First-principles data

NaCaPt2P2 (space group Pmc2_1) was studied in r²SCAN, where its Pt–P nearest-neighbor distance equals 2.24 Å, its Na–P nearest-neighbor distance equals 3.00 Å and its Ca–P nearest-neighbor distance equals 3.02 Å. tin telluride (space group P6_3/mmc) was studied in r2SCAN+rVV10, where its ρλ product along the least favorable axis equals 84.2 ×10⁻¹⁶ Ω m².